- low-cristobalite SiO₂(101) with 4.9 single silanol groups per square nanometre, reaction O-SiMe3* + NH2 → O-SiMe2(CH2)* + NH3 (hydrogen abstraction by a radical; following O-H* + SiMe3(NMe2) → O-SiMe3* + HNMe2; the grafted Si is bonded to one O of the surface), 1.63 nm² surface cell: rev-vdW-DF2//r2SCAN+rVV10 (remark: not checked against measurements; depends on whether the radical takes a hydrogen bond) activation barrier (from the adsorbed state) 0.49 eV, transition-state energy (relative to the separated reactants) 0.03 eV, reverse barrier (from the adsorbed products) 0.58 eV